Simulation summary

Task: estimate the PET-OMat-S (machine-learned potential) result for CaZrIr (P4/nmm, #129).
Answer: lowest q = 0 optical phonon frequency ν_opt (minus sign if imaginary) 73.38 cm-1

Q: What does DFT (PBEsol) give for coesite (silicon dioxide) (C2/c, #15) ((010) biaxial strain, ε = -0.5%)?
A: The lowest q = 0 optical phonon frequency ν_opt (minus sign if imaginary) is 78.06 cm-1, the average high-frequency dielectric constant is 2.688 and the static refractive index n(0) averaged over directions is 1.639.
In the lab, unstrained SiO2 (amorphous) shows an electronic permittivity of 2.15 (high-frequency dielectric constant). In the lab, unstrained SiO2 (coesite, C2/c) shows a refractive index of 1.59 (mean of principal indices).

Task: estimate the DFT (PBEsol) result for CoPdNi₄ (P3m1, #156).
Answer: lowest q = 0 optical phonon frequency ν_opt (minus sign if imaginary) 67.30 cm-1

Task: estimate the EAM (force field) result for Fe₇Al₂ (P3̄m1, #164) ((0001) biaxial strain, ε = +2.4%).
Answer: lowest q = 0 optical phonon frequency ν_opt (minus sign if imaginary) 113.0 cm-1

Task: estimate the PET-OMat-S (machine-learned potential) result for LiAlC₂O₆ (R3̄, #148).
Answer: lowest q = 0 optical phonon frequency ν_opt (minus sign if imaginary) 204.7 cm-1

Q: What does MACE-MPA-0 (machine-learned potential) give for NbRu₂ (Fd3̄m, #227)?
A: The lowest q = 0 optical phonon frequency ν_opt (minus sign if imaginary) is -74.68 cm-1.

Task: estimate the DFT-LDA result for NiAs-type aluminium arsenide ((0001) biaxial strain, ε = +2.4%).
Answer: lowest q = 0 optical phonon frequency ν_opt (minus sign if imaginary) 159.1 cm-1

Q: What does MACE-MPA-0 (machine-learned potential) give for MoPd (Pmma, #51)?
A: The lowest q = 0 optical phonon frequency ν_opt (minus sign if imaginary) is 71.73 cm-1.